First-principles data

Q: What does r²SCAN+rVV10 give for CuNiSr [P-3m1, #164]?
A: The magnetic moment is 0.00 μB/atom.

Task: estimate the r2SCAN meta-GGA result for AlNiP [F-43m, #216].
Answer: magnetic moment 0.00 μB/atom